Calculated properties

compound; space group; theory; remark; result
Ga9Cu2Sr3; No. 71; DFT (r2SCAN); -; "4d-projected local density of states at the Fermi level per eV per strontium atom 0.31; 3d-projected local density of states at the Fermi level per eV per copper atom 0.084; 4s-projected local density of states at the Fermi level per eV per gallium atom 0.058; 4p-projected local density of states at the Fermi level per eV per gallium atom 0.21"
Pt4NiMg5; No. 123; DFT (r2SCAN); -; "average Mg Bader charge 1.61 e; average Ni Bader charge -1.45 e; average Pt Bader charge -1.65 e"
YDyNa2S4; No. 10; hybrid DFT (HSE06); 4f levels left out; calculated band gap 3.23 eV
SnLiRb2As2; No. 72; r2SCAN+rVV10; -; density of states at the Fermi level with spin-orbit coupling 0.21 per eV per atom
VMgBi2O6; No. 14; r2SCAN+U; -; "electron effective mass m_n* (density of states) 2.4 m0; CB effective density of states at room temperature 9.4e+19 cm^-3; gap to the next-higher conduction band in the same spin channel 0.03 eV; energy separation to the opposite-spin conduction band minimum 0.67 eV; hole mass 2.2 m0; m*_DOS,h 2.5 m0"
SnPu3Rb4Te8; No. 166; r2SCAN+rVV10; -; net spin moment 0.88 μ_B/atom
CsRbAuH3; P63/mmc; r2SCAN shifted to the HSE06 gap; -; "long-wavelength index of refraction 1.87; high-frequency dielectric constant 3.50; index of refraction at 589 nm 1.96; optical birefringence (λ → ∞) 0.107; optical anisotropy Δn (589 nm) 0.135; Abbe number 13"
AuPdSrGe2; No. 119; DFT (r2SCAN); -; "plasma energy 5.23 eV; root-mean-square Fermi velocity 6.85 ×10⁵ m/s; ρ_0λ product 13.5 ×10⁻¹⁶ Ω m²; smallest intraband plasma frequency 4.91 eV; ħω_p (max) 5.82 eV; resistivity–mean free path product along the best axis 12.0 ×10⁻¹⁶ Ω m²"
nickel(II) metavanadate (NiV2O6); No. 38; r2SCAN+U; -; "electron effective mass m_n* (density of states) 3.8 m0; CB effective density of states at room temperature 1.8e+20 cm^-3; gap to the next-higher conduction band in the same spin channel 0.32 eV; hole mass 7.8 m0; m*_DOS,h 9.5 m0; N_V (300 K) 7.3e+20 cm^-3"
MoW2Ta; No. 216; DFT (r2SCAN); -; "5d-projected local density of states at the Fermi level per eV per tantalum atom 0.24; 5d-projected local density of states at the Fermi level per eV per tungsten atom 0.35; 4d-projected local density of states at the Fermi level per eV per molybdenum atom 0.45"
Ga3CuCa2; No. 25; DFT (r2SCAN); -; "copper electric field gradient (V_zz) 6.70 ×10²¹ V/m²; EFG asymmetry parameter η at the Cu site 0.42; abs(C_Q) for Cu 35.6 MHz; highest NQR transition frequency for Cu 18.3 MHz"
Np2FeK3O9; No. 164; hybrid DFT (HSE06); -; calculated lowest direct bandgap 3.27 eV